Calculated properties

r²SCAN gives V6Au4Al2C3 (space group R-3m) a theoretical density of 9.96 g/cm3, a cohesive energy of 5.22 eV atom⁻¹ and a Fermi-level density of states of 0.548 per eV per atom. r²SCAN gives Li4CaCdO4 (space group P-3m1) a theoretical density of 3.96 g/cm3 and a cohesive energy of 4.15 eV atom⁻¹.